DFT results

| formula | space group | system | method | remark | result |
|---|---|---|---|---|---|
| InP | F-43m | Ca on In's site at the antiphase boundary on (110), after sliding sideways from the ideal structure, charge -1 | r2SCAN | not checked against measurements; the reference site may not be converged | ΔE_seg (site adjacent to the fault plane, nearest position, negative = segregation favored) 0.758 eV; segregation energy at the lowest-energy site near the fault (negative = bound) -0.181 eV |
| GaSb | F-43m | Na_i at a (110) anti-phase boundary (APB), in the q = +1 charge state | HSE06 on r2SCAN geometries (VASP) | not checked against measurements | segregation energy for the most stable site in the planar fault, with negative values meaning binding 0.049 eV; segregation energy at the lowest-energy site near the fault (negative = bound) -0.053 eV |
| SiC | P6_3mc | one Bi atom replacing one Si atom at the (4,2)-type single Shockley SF on (0001), 6H polytype, Zhdanov notation read towards the Si face, charge state +1 | PBEsol on r2SCAN geometries | not checked against measurements | dopant segregation energy at the site closest to the fault plane, taken from the side of the polar fault with the lower dopant energy, negative values meaning segregation is favored 0.074 eV; dopant segregation energy at the most favorable site near the fault, taken from the side of the polar fault with the lower dopant energy, negative values meaning segregation is favored 0.021 eV |
| Si | P6_3/mmc | substitutional Ti on the Si site at the I3 (T2) (0001) stacking fault, in the q = 0 charge state | HSE06 on r2SCAN geometries (VASP) | not checked against measurements | ΔE_seg (site adjacent to the fault plane, nearest position, negative = segregation favored) 0.074 eV; segregation energy at the lowest-energy site near the fault (negative = bound) 0.062 eV |
| Rh | Fm-3m | substitutional Cu on the Rh site at the (111) intrinsic stacking fault | r2SCAN | not checked against measurements | ΔE_seg (site adjacent to the fault plane, nearest position, negative = segregation favored) -0.141 eV |
| ZnO | P63mc | Li on Zn's site at the I2 stacking fault on (0001), charge -1 | HSE06 on r2SCAN geometries | not checked against measurements | dopant segregation energy at the site closest to the fault plane, taken from the side of the polar fault with the lower dopant energy, negative values meaning segregation is favored 0.079 eV; dopant segregation energy at the most favorable site near the fault, taken from the side of the polar fault with the lower dopant energy, negative values meaning segregation is favored 0.002 eV |
| Ru | P6_3/mmc | Hf substituting for Ru at the unstable stacking fault for 1/3[1-100] slip on (0001) | r2SCAN | not checked against measurements; the reference site may not be converged | ΔE_seg (site adjacent to the fault plane, nearest position, negative = segregation favored) -0.670 eV; Δγ per 1% of sites (dilute random solution estimate) -32.9 mJ/m² |
| AlN | P6_3mc | tin replacing aluminum at the prismatic stacking fault on the (11-20) plane, 1/2[1-101] translation, in the +1 charge state | PBEsol on r2SCAN geometries | not checked against measurements | ΔE_seg (site adjacent to the fault plane, nearest position, negative = segregation favored) -0.089 eV |
| InAs | F-43m | Si substituting for As at the (110) antiphase boundary, after shear displacement parallel to the boundary plane, starting from the ideal structure, defect charge q = -1 | r2SCAN | not checked against measurements | ΔE_seg (site adjacent to the fault plane, nearest position, negative = segregation favored) -0.462 eV |
| B-doped Cu(110) (one substitutional B in the topmost layer) | - | - | RPBE on rescaled rev-vdW-DF2 geometries | the same calculation in rev-vdW-DF2 missed its lab check on pure metals; reference state: a whole plane shifted sideways, so it may depend on the slab's size | E_seg (vs. equivalent site 3.7 Å deep, negative when this site is preferred) -0.71 eV |
| W | Im-3m | Sc substituting for W at the unstable stacking fault for 1/2[11-1] slip on (112) | RPBE on r2SCAN geometries | not checked against measurements | ΔE_seg (site adjacent to the fault plane, nearest position, negative = segregation favored) -0.250 eV |
| Ir | Fm-3m | Re on Ir's site at the top of the slip by 1/6[11-2] on (111) | RPBE on r2SCAN geometries | not checked against measurements | ΔE_seg (site adjacent to the fault plane, nearest position, negative = segregation favored) 0.103 eV; segregation energy at the lowest-energy site near the fault (negative = bound) -0.119 eV |
| CdTe | F-43m | S on Te's site at the coherent twin boundary on (111), a rotation twin, charge 0 | r2SCAN | not checked against measurements | ΔE_seg (site adjacent to the fault plane, nearest position, negative = segregation favored) -0.003 eV; Δγ per 1% of sites (dilute random solution estimate) -0.1 mJ/m² |
| GaN | P63mc | Be on Ga's site at the I2 stacking fault on (0001), charge -1 | r2SCAN | not checked against measurements | dopant segregation energy at the site closest to the fault plane, taken from the side of the polar fault with the lower dopant energy, negative values meaning segregation is favored 0.091 eV; dopant segregation energy at the most favorable site near the fault, taken from the side of the polar fault with the lower dopant energy, negative values meaning segregation is favored 0.010 eV |
| Zr | P6_3/mmc | substitutional Ti solute on the Zr site at the (0001) deformation fault (I2) | r2SCAN | not checked against measurements | ΔE_seg (site adjacent to the fault plane, nearest position, negative = segregation favored) -0.008 eV; segregation energy at the lowest-energy site near the fault (negative = bound) -0.026 eV |
| Ta | Im-3m | In on Ta's site at the coherent twin boundary on (112), after sliding sideways from the ideal structure | PBEsol on r2SCAN geometries | not checked against measurements | ΔE_seg (site adjacent to the fault plane, nearest position, negative = segregation favored) -0.060 eV |
| Al | Fm-3m | substitutional Au on the Al site at the (111) intrinsic stacking fault | RPBE on rescaled r2SCAN geometries (VASP) | not checked against measurements | ΔE_seg (site adjacent to the fault plane, nearest position, negative = segregation favored) 0.010 eV; segregation energy at the lowest-energy site near the fault (negative = bound) -0.039 eV |
| GaP | F-43m | C on P's site at the intrinsic stacking fault on (111), charge -1 | PBEsol on r2SCAN geometries | not checked against measurements | dopant segregation energy at the site closest to the fault plane, taken from the side of the polar fault with the lower dopant energy, negative values meaning segregation is favored 0.056 eV; dopant segregation energy at the most favorable site near the fault, taken from the side of the polar fault with the lower dopant energy, negative values meaning segregation is favored 0.004 eV |
| AlAs | F-43m | substitutional C on the As site at the (111) intrinsic stacking fault, in the q = -1 charge state | r2SCAN | not checked against measurements | dopant segregation energy at the site closest to the fault plane, taken from the side of the polar fault with the lower dopant energy, negative values meaning segregation is favored 0.047 eV; dopant segregation energy at the most favorable site near the fault, taken from the side of the polar fault with the lower dopant energy, negative values meaning segregation is favored 0.018 eV |
| N in place of one Ta atom 0.6 Å below the N-terminated ε-TaN(10-11) surface | - | N relaxes off the site | r2SCAN+rVV10 on rescaled rev-vdW-DF2 geometries | the same calculation in rev-vdW-DF2 missed its lab check on pure metals; metastable, as the impurity lies over 1 eV lower away from the site; reference state: metastable, as a structure with a displaced host atom lies over 1 eV lower | E_seg (vs. equivalent site 3.7 Å deep, negative when this site is preferred) -3.91 eV |
| Sn in place of one Ni atom 0.3 Å below the Ni/Si-terminated NiSi(111) surface | - | axes b < a < c, Sn relaxes off the site | rev-vdW-DF2 | this method missed its lab check on pure metals; metastable, as the impurity lies lower away from the site; reference state: metastable, as a structure with a displaced host atom lies over 1 eV lower | E_seg (vs. equivalent site 4.0 Å deep, negative when this site is preferred) -3.05 eV |
| In in place of one Si atom in the top plane of the Si-terminated IrSi(011) surface | - | axes b < a < c | BEEF-vdW on rescaled rev-vdW-DF2 geometries | the same calculation in rev-vdW-DF2 missed its lab check on pure metals; reference state: a whole plane shifted sideways, so it may depend on the slab's size | E_seg (vs. equivalent site 4.5 Å deep, negative when this site is preferred) -1.63 eV |
| C | Fd-3m | Hf on C's site at the coherent twin boundary on (111), charge 0 | PBEsol on r2SCAN geometries | not checked against measurements | ΔE_seg (site adjacent to the fault plane, nearest position, negative = segregation favored) -0.270 eV; segregation energy at the lowest-energy site near the fault (negative = bound) -0.637 eV |
| WSi2 | I4/mmm | Fe on W's site at the stacking fault on (110), with a shift of 1/4[1-11] | RPBE on r2SCAN geometries | not checked against measurements | ΔE_seg (site adjacent to the fault plane, nearest position, negative = segregation favored) 0.138 eV; segregation energy at the lowest-energy site near the fault (negative = bound) -0.110 eV |